First-principles data

SiO2(101) (α-cristobalite, 4.9 NH2/nm²), band of the wag of NH2 bonded to Hf and Si (the higher in wavenumber of 2 such; one mode per cell) at the reacting site after the step N-H* + HfCl4 → N-HfCl3* + HCl, slab model with a cell area of 1.6 nm²; r2SCAN+rVV10 (remark: such values missed their lab check in r2SCAN+rVV10; one of several forms of this termination; the product may have lower forms); vibrational frequency in the harmonic approximation: 966 1/cm
diamond cubic Si [Fd-3m], N on Si's site next to interstitial O, charge 0, C1 symmetry, local vibrational mode: the 3rd highest of 4; RPBE at r2SCAN's lattice; harmonic frequency calculated in the 64-atom host supercell with one k-point: 646 1/cm